Computed values

We ran B3LYP+SOC on Cd3Zn3S4Te2 (space group Cm) and found that its calculated widest gap near the Fermi level is 1.432 eV and its calculated gap between filled and empty levels is 1.432 eV.